Calculated properties

Task: estimate the HSE06 hybrid DFT result for a Cd substitutional on Pt in Cu3 Pt1 in Pm-3m (1 in 8).
Answer: substitution energy 0.39 eV

Task: estimate the DD-r2SCANH result for a Hg substitutional on Zn in Au1 Cs1 Te2 Zn1 in C2/m (1 in 6).
Answer: calculated widest gap near the Fermi level 2.279 eV and calculated gap between filled and empty levels 2.279 eV

Task: estimate the r2SCAN meta-GGA result for a Gd substitutional on Mo in molybdenum phosphide (MoP) in P3m1 (1 in 18).
Answer: density of states within about 0.4 eV of the Fermi level 0.408 states/eV per atom, spin polarisation near the Fermi level 0.21 %, net spin moment of the cell 7.016 μB and largest spin moment on one atom 6.795 μB

Task: estimate the mBEEF result for a (010)-oriented Ag1 Ga1 S1 Te1 surface in Cc (12.7 Å film).
Answer: ionization energy 5.77 eV

Task: estimate the SevenNet-l3i5 (machine-learned potential) result for a neutral Mg interstitial in Co1 Mg4 in I4/m (60-atom cell, Co-rich).
Answer: formation energy 0.76 eV

Task: estimate the HSE06 hybrid DFT result for Sn2GeSiO8 in Imm2.
Answer: calculated band gap 3.79 eV

Q: What does vdW-DF3-opt1 give for Ba4 Ge1 Si1 in R-3m (remark: doubtful: it includes the strain energy of another functional's geometry)?
A: The formation energy is -0.41 eV per atom.

Q: What does r2SCAN meta-GGA give for a (100)-oriented B1 Ir2 Zn2 surface in P4/mbm (11.3 Å film)?
A: The work function is 4.34 eV.

Task: estimate the r2SCAN meta-GGA result for Ni substituting for Fe (site 1 of 3) in Fe7Co in I4/mmm (1 in 28) (remark: doubtful: it includes the strain energy of another functional's geometry).
Answer: substitution energy -0.55 eV

Q: What does HSE06 hybrid DFT give for a Ca substitutional on Ba in Ba1 Co1 H6 Na1 in F-43m (1 in 4)?
A: The calculated widest gap near the Fermi level is 4.382 eV and the calculated gap between filled and empty levels is 4.382 eV.

Task: estimate the BEEF-vdW result for an As substitutional on Si in La1 Mg1 Pd1 Si2 in I-4m2 (1 in 10) (remark: doubtful: it includes the strain energy of another functional's geometry).
Answer: substitution energy -0.45 eV

Task: estimate the r2SCAN meta-GGA result for an O substitutional on N in Ge1 In1 N2 Ti4 in P-6m2 (1 in 8).
Answer: substitution energy -0.91 eV

Q: What does PET-OMat-S (machine-learned potential) give for Au1 Zn2 Zr1 in F-43m (remark: without LO-TO splitting)?
A: The highest zone-center phonon is 178 cm⁻¹.

Task: estimate the AM05 result for a neutral Ge antisite on the Ag site (10-fold site) in Ag5 Ge2 O6 in P-31m (39-atom cell).
Answer: density of states within about 0.4 eV of the Fermi level 0.179 states/eV per atom

Task: estimate the r2SCAN+D3(BJ) result for an atomically thin sheet of I2 Nb1 Se2 in C2/m (1 layer).
Answer: ionization energy 5.45 eV

Q: What does r2SCAN meta-GGA give for C1 V2 in P-3m1?
A: The lattice constant a is 2.876 Å and the lattice constant c is 4.502 Å.
In the lab, C1 V2 (P-3m1) shows a = 2.906, c = 4.597 Å (Mo2C type, pseudohexagonal).

Q: What does HSE06 hybrid DFT give for the (001) surface of Ca2LaCu4Ga2 in C2/m (16.1 Å film) (remark: doubtful: it includes the strain energy of another functional's geometry)?
A: The surface energy is 0.75 J/m².

Task: estimate the optB88-vdW result for gallium(II) selenide (GaSe) in Fm-3m (remark: doubtful).
Answer: density of states within about 0.4 eV of the Fermi level 0.396 states/eV per atom

Q: What does r2SCAN meta-GGA give for trinickel aluminide (Ni3Al) in Pmmn?
A: The volume is 11.0 Å³ per atom.

Task: estimate the HSE06 hybrid DFT result for a neutral Hg antisite on the S site (site 1 of 4) in Hg1 S4 Se2 Zn5 in P1 (24-atom cell, from the pure elements) (remark: doubtful: it includes the strain energy of another functional's geometry).
Answer: formation energy 4.77 eV

Task: estimate the mBEEF result for Mn substituting for Cd (next to 2 S, 1 Se and 1 Te) in Cd6S4SeTe in P1 (1 in 12).
Answer: calculated widest gap near the Fermi level 0.934 eV and calculated gap between filled and empty levels 0.934 eV

Task: estimate the r2SCAN meta-GGA result for a Sn substitutional on Ga (site 3 of 3) in Ga1 In1 P2 in P-4m2 (1 in 8).
Answer: lattice constant a 4.052 Å, lattice constant c 22.79 Å, mean distance from the doped site to its 4 nearest neighbours 2.557 Å and change in volume per atom 2.101 %

Q: What does HISS give for the (10-10) surface of Cs3ClBr2 in P-3m1 (13.0 Å film)?
A: The electron affinity is 1.48 eV.

Q: What does HSE06 hybrid DFT give for a (10-10)-oriented Ca2 Cu4 Ge1 Si1 surface in P-3m1 (3.5 Å film) (remark: doubtful: it includes the strain energy of another functional's geometry)?
A: The surface energy is 1.22 J/m².